First-principles data

trigonal In$_{2}$Ga$_{2}$P$_{3}$As (space group No. 156) was studied in PBEsol, where its cell volume per atom equals 23 Å³ per atom.

A (110)-oriented surface of tetragonal BaYIn$_{2}$ (space group No. 123) (13.8 Å film) was studied in r2SCAN, where its E$_{surf}$ equals 0.7 J/m^2.

A neutral platinum-on-zinc antisite defect (PtZn) in tetragonal ScPt$_{2}$Zn (space group No. 139) (32-atom cell) was studied in r2SCAN, where its average outward displacement of the defect's nearest neighbors equals 0.009 Å and its maximum displacement of a host atom from its unrelaxed position equals 0.104 Å.

Within PET-OMAD-S (machine-learned potential), Au4Ag2Li2Cd (space group C2/m) is found to have a cell volume per atom of 16 Å³ per atom.